{"compound": "Mo3Ta3BP2", "space_group": "P-62m", "system": "compare: mixture", "method": "BEEF-vdW", "formation energy calculated with the BEEF-vdW functional [eV atom⁻¹]": -0.625, "σ(ΔE_f) over the BEEF-vdW ensemble [eV atom⁻¹]": 0.135, "ensemble uncertainty of the reaction energy for formation from the competing phases [meV atom⁻¹]": 56, "proportion of ensemble members predicting it to be more stable than the competing-phase mixture [%]": 62}
{"compound": "KAuO2", "space_group": "C2/c", "method": "DFT-HSE06", "calculated minimum direct energy gap [eV]": 3.71}
{"compound": "CuReTi3", "space_group": "I4mm", "method": "DFT-r2SCAN", "formation energy per atom [eV atom⁻¹]": -0.23}
{"compound": "MnI2", "space_group": "Pbcn", "lab value": "MnI2 (P-3m1): formation enthalpy = -59.3 kcal/mol, or -0.857 eV/atom (298 K)", "method": "r²SCAN+U+rVV10", "formation energy per atom [eV atom⁻¹]": -0.79}
{"compound": "MgCs3Br5", "space_group": "I4/mcm", "system": "gap: HSE06, wavelength: 589, thickness: 500", "method": "an independent-particle absorption spectrum (r²SCAN+rVV10, shifted to HSE06's gap)", "reciprocal dispersive power": 38.2}
{"compound": "Lu2OCl", "space_group": "P-3m1", "method": "r²SCAN+rVV10", "mass density [g/cc]": 8.90, "energy relative to the most stable decomposition products [meV atom⁻¹]": 233, "cohesive energy of the solid [eV atom⁻¹]": 5.69, "DOS at E_F [per eV per atom]": 0.25}
{"compound": "Sr3Ca3Mn4O14", "space_group": "Cm", "method": "DFT-r2SCAN", "magnetic moment [μB per atom]": 0.00}
{"compound": "Lu2TeO6", "space_group": "P2_12_12_1", "method": "the Bethe-Salpeter equation (on r²SCAN's bands)", "BSE-calculated electron–hole binding energy of the lowest-lying spin-singlet exciton [eV]": 0.738, "energy offset ΔE of the lowest optically bright exciton from the lowest singlet state [meV]": 541, "energy of the first non-dark singlet exciton relative to the lowest singlet [meV]": 0.000, "total oscillator strength density of the lowest-lying bright exciton [per nm³]": 0.36, "lowest bright exciton oscillator strength for optimally polarised light [per nm³]": 1.1, "exciton singlet–triplet splitting [meV]": 224.7}
{"compound": "K2NiF4-type Rb2MgF4", "space_group": "I4/mmm", "method": "DFT-r2SCAN", "mass density [g/cc]": 3.98, "cohesive energy of the solid [eV atom⁻¹]": 4.33}
{"compound": "Cr2GaK4F12", "space_group": "I4_1md", "method": "DFT-r2SCAN", "maximum local moment m_max [Bohr magnetons]": 3.05, "μ_0M [T]": 0.00, "energetic preference for ferromagnetism over the lowest-lying alternative ordering [meV per magnetic atom]": -8}
{"compound": "SnHgLu", "space_group": "P-62m", "method": "DFT-r2SCAN", "volume per atom [Å³ per atom]": 24.6}
{"compound": "Fe2IrTcO8", "space_group": "P2", "method": "DFT-r2SCAN", "energy of the FM state above the lowest magnetic order (collinear or noncollinear) [meV per magnetic atom]": 133}